Computed values

DFT (r2SCAN) run on K2NiCr2Se6 [C2/m] finished: electron mass parallel to the b-axis = 2.9 m_0, me* at 8° from the (100) plane normal = 3.2 m_0, electron effective mass me* at 8° from c = 5.4 m_0
DFT (r2SCAN) run on Rb2SeO3 [P321] finished: zz component of the Se electric-field-gradient tensor in its principal axis system = -32.4 ×10²¹ V/m², asymmetry parameter η of the Se EFG tensor = 0.00, zz component of the O electric-field-gradient tensor in its principal axis system = 13.4 ×10²¹ V/m², asymmetry parameter η of the O EFG tensor = 0.09, O quadrupolar coupling constant CQ (absolute value) = 8.30 MHz, highest O NQR frequency = 2.48 MHz